DFT results

HSE06 on r²SCAN geometries run on a-InGaZnO₄ at a low density of 5.24 g/cm³, Ga atom (bonded to 4 O at 1.85 to 1.94 Å), defect-free, quenched sample 2 (remark: such values missed their lab check; a learned potential made the glass) finished: gallium-71 quadrupolar coupling C_Q = 18.1 MHz